Task: estimate the DFT-PBEsol result for lead at the Σ5 (210)[001] symmetric tilt grain boundary in fcc aluminum (areal solute density 1/0.89 nm⁻²) (remark: the same calculation in r2SCAN missed its lab check).
Answer: energy change on moving the solute from a substitutional site in bulk Al to the most stable segregation site -1.02 eV